Calculated properties

C6H5FN2 in P-1
functional: r2SCAN+D3(BJ)
formation energy from the elements: -0.20 eV per atom

Se3S in C2, C2 order with 50% unlike pairs
functional: rev-vdW-DF2
formation energy from the elements: 0.04 eV per atom

C14H18Ag2Cl4As2 in C2/m
functional: HSE06+D3(BJ)
remark: doubtful: it includes the strain energy of another functional's geometry
formation energy from the elements: -0.05 eV per atom

CoNiAuAgSn4 in Cm
functional: DFT (r2SCAN)
formation energy from the elements: -0.04 eV per atom

Au2MgZn in P4/mmm
functional: RPA@r2SCAN
formation energy from the elements: -0.42 eV per atom

VO2 in P2_1/c
functional: DFT (LDA)
remark: doubtful: it includes the strain energy of another functional's geometry
formation energy from the elements: -2.64 eV per atom
experimental value: formation enthalpy = -172 kcal/mol (298 K)

Hf2WRu3Si3 in Amm2
functional: DFT (r2SCAN)
formation energy from the elements: -0.75 eV per atom

Cs2AgBr7 in I4/mmm
functional: MS1
formation energy from the elements: -0.97 eV per atom

Nb2O5 in Pnma
functional: DFT (r2SCAN)
remark: doubtful: it includes the strain energy of another functional's geometry
formation energy from the elements: -2.86 eV per atom
experimental value: Nb2O5 (phase not stated): formation enthalpy = -463.2 kcal/mol (298 K)

Rb2ZnS2 in Ibam
functional: DFT (r2SCAN)
formation energy from the elements: -1.26 eV per atom

OsGa2 in Fddd
functional: PET-OMAD-S (machine-learned potential)
formation energy from the elements: -0.18 eV per atom

Mn5Pt in P-62m
functional: TPSS
remark: doubtful: it includes the strain energy of another functional's geometry
formation energy from the elements: -0.03 eV per atom